Computed values

compound, space group, system, theory, remark, density of states within about 0.4 eV of the Fermi energy [states/eV per atom]
Ta3AlC2, P63/mmc, "Hg substituting for Al, 12.5% Hg", r²SCAN, -, 0.240
Pt₈Au, "I4/mmm, no. 139", "neutral Au-on-Pt antisite (next to 1 Au and 11 Pt), calculated in a cell of 27 atoms", GGA-PBEsol, -, 1.417
HfZr₂Ga₂, "P4/mbm, no. 127", "Sn at the Ga position, 1 in every 12 substituted", r²SCAN, -, 0.933
YHf₂Zn₆, "P6/mmm, no. 191", "neutral Zn-on-Hf antisite, calculated in a cell of 27 atoms", r²SCAN, "doubtful: the average over energy may be far from the value at the Fermi level itself, and can even change the other way", 0.528
BaAu2AlSn, P4/nmm, "neutral Sn vacancy, 30-atom cell", HSEsol, -, 0.397
ordered HfS₀.₅Se₁.₂₅Te₀.₂₅, "P3m1, no. 156", "neutral Se-on-S antisite (site 2 of 2), calculated in a cell of 48 atoms", r²SCAN, -, 0.135
TaAu₅, "Amm2, no. 38", "neutral Au monovacancy (site 2 of 5), calculated in a cell of 36 atoms", GGA-PBEsol, -, 0.504
Nb₃B₄, "C2/m, no. 12", -, SG4, -, 0.302